Computed values

r²SCAN+rVV10 predicts that orthorhombic AmTlBr$_{3}$ (Cmcm) has a shortest Am–Br distance of 2.97 Å and a shortest Tl–Br distance of 3.27 Å.
r²SCAN gives CoNiB (Fmmm) a NN B–B separation of 2.10 Å, a shortest Ni–B distance of 2.11 Å and a shortest Co–B distance of 2.14 Å.
r²SCAN gives orthorhombic ordered Mg$_{1.5}$Zn$_{1.5}$Al$_{4}$ (Immm) a NN Al–Al separation of 2.62 Å, a shortest Zn–Al distance of 2.64 Å, a NN Zn–Zn separation of 2.66 Å, a shortest Mg–Al distance of 2.92 Å and a shortest Mg–Zn distance of 2.96 Å.
r²SCAN gives tetragonal Ir$_{4}$ZrLa$_{2}$Ge$_{3}$ (P$\bar{4}$m2) a shortest Ir–Ge distance of 2.50 Å, a shortest Zr–Ir distance of 2.66 Å and a shortest La–Ge distance of 3.23 Å.
r²SCAN predicts that monoclinic Zn$_{3}$Ag$_{2}$Y$_{2}$ (C2/m) has a NN Zn–Zn separation of 2.49 Å, a shortest Ag–Zn distance of 2.72 Å and a shortest Y–Ag distance of 2.96 Å.
r²SCAN predicts that monoclinic nickel thiogallate (NiGa$_{2}$S$_{4}$) (C2) has a shortest Ni–S distance of 2.26 Å and a shortest Ga–S distance of 2.28 Å.
r²SCAN predicts that tetragonal Ni$_{14}$FeMn (P4/mmm) has a NN Ni–Ni separation of 2.45 Å, a shortest Fe–Ni distance of 2.48 Å and a shortest Mn–Ni distance of 2.48 Å.
r²SCAN predicts that tetragonal PtEu$_{2}$N$_{2}$ (I4/mmm) has a shortest Pt–N distance of 2.02 Å and a shortest Eu–N distance of 2.37 Å.
r²SCAN gives cubic Mg$_{2}$LaCa (Fm$\bar{3}$m) a shortest Ca–Mg distance of 3.44 Å and a shortest La–Mg distance of 3.44 Å.
r²SCAN gives hexagonal Cu$_{2}$Ni$_{6}$Co (P$\bar{6}$m2) a NN Ni–Ni separation of 2.30 Å, a shortest Co–Ni distance of 2.46 Å and a NN Cu–Cu separation of 2.46 Å.
r²SCAN gives orthorhombic Sc$_{4}$NCl$_{6}$ (Pbam) a shortest Sc–N distance of 2.21 Å and a shortest Sc–Cl distance of 2.54 Å.
r²SCAN gives NbVInC (P-3m1) a shortest V–C distance of 2.05 Å, a shortest Nb–C distance of 2.18 Å and a shortest V–In distance of 2.92 Å.
r²SCAN+rVV10 gives tetragonal Sn$_{2}$Rb$_{3}$I$_{5}$Cl$_{2}$ (I4/mmm) a shortest Sn–Cl distance of 2.65 Å, a shortest Sn–I distance of 3.09 Å, a shortest Rb–Cl distance of 3.14 Å and a shortest Rb–I distance of 3.78 Å.
r²SCAN gives tetragonal InMgSc$_{2}$N (P4/mmm) a shortest Mg–N distance of 2.17 Å, a shortest Sc–N distance of 2.23 Å and a shortest Sc–In distance of 3.11 Å.
r²SCAN predicts that tetragonal PdTa$_{2}$Hf$_{2}$ (I4/mmm) has a NN Ta–Ta separation of 2.81 Å and a shortest Hf–Pd distance of 2.89 Å.
r²SCAN+U+rVV10 predicts that trigonal TcNiBr$_{6}$ (P$\bar{3}$1m) has a shortest Tc–Br distance of 2.52 Å and a shortest Ni–Br distance of 2.55 Å.
r²SCAN+rVV10 predicts that trigonal SiBiP (P3m1) has a shortest Si–P distance of 2.25 Å and a shortest Si–Bi distance of 2.72 Å.
r²SCAN+rVV10 predicts that monoclinic PbSrK$_{2}$Cl$_{6}$ (P2$_{1}$/c) has a shortest Sr–Cl distance of 2.86 Å, a shortest Pb–Cl distance of 2.87 Å and a shortest K–Cl distance of 3.09 Å.
r²SCAN+rVV10 predicts that cubic CuYbK$_{2}$Cl$_{6}$ (Fm$\bar{3}$m) has a shortest Cu–Cl distance of 2.45 Å, a shortest Yb–Cl distance of 2.60 Å and a shortest K–Cl distance of 3.57 Å.
r²SCAN+rVV10 gives tetragonal PdLa$_{5}$Se$_{8}$ (I$\bar{4}$) a shortest Pd–Se distance of 2.79 Å and a shortest La–Se distance of 2.97 Å.
r²SCAN gives tetragonal GaIrNi$_{2}$ (P4/mmm) a shortest Ir–Ga distance of 2.55 Å and a NN Ni–Ni separation of 2.55 Å.
r²SCAN+rVV10 predicts that triclinic C$_{17}$H$_{17}$NO$_{2}$S (P$\bar{1}$) has a shortest C–H distance of 1.08 Å, a NN C–C separation of 1.36 Å, a shortest C–N distance of 1.42 Å and a shortest O–S distance of 1.43 Å.
r²SCAN gives monoclinic BiIn$_{2}$Au$_{4}$ (C2/c) a NN Au–Au separation of 2.80 Å, a shortest Au–In distance of 2.81 Å and a shortest Au–Bi distance of 2.99 Å.
r²SCAN+rVV10 predicts that Na2HPO3·5H2O (Pmn21) has a shortest H–O distance of 0.98 Å, a shortest H–P distance of 1.41 Å, a shortest P–O distance of 1.52 Å and a shortest Na–O distance of 2.27 Å.
r²SCAN predicts that Ta4Mn (I4/m) has a shortest Ta–Mn distance of 2.68 Å.
r²SCAN predicts that rhombohedral In$_{2}$Rh$_{3}$Nb$_{2}$ (R$\bar{3}$m) has a shortest Nb–Rh distance of 2.60 Å and a shortest Rh–In distance of 2.85 Å.
r²SCAN gives orthorhombic Ga$_{9}$Rh$_{2}$Mg$_{3}$ (Immm) a NN Ga–Ga separation of 2.55 Å, a shortest Rh–Ga distance of 2.57 Å, a shortest Mg–Rh distance of 2.82 Å and a shortest Mg–Ga distance of 2.94 Å.
r²SCAN predicts that tetragonal ZnPd$_{6}$Mn (P4/mmm) has a NN Pd–Pd separation of 2.74 Å, a shortest Pd–Zn distance of 2.74 Å and a shortest Mn–Pd distance of 2.75 Å.
r²SCAN gives tetragonal Ga$_{2}$Ba$_{5}$As (I4/mcm) a NN Ga–Ga separation of 2.53 Å, a shortest Ba–Ga distance of 3.49 Å and a shortest Ba–As distance of 3.61 Å.
r²SCAN+U gives BaWF6 (C2/m) a shortest W–F distance of 1.95 Å and a shortest Ba–F distance of 2.74 Å.
r²SCAN+rVV10 predicts that ordered Rb1.5Li0.5UTe3 (C2/m, #12) has a shortest U–Te distance of 3.07 Å, a shortest Li–Te distance of 3.14 Å and a shortest Rb–Te distance of 3.59 Å.
r²SCAN predicts that monoclinic Sn$_{3}$Au$_{4}$Ag$_{2}$ (C2/m) has a shortest Au–Sn distance of 2.74 Å and a shortest Ag–Au distance of 2.86 Å.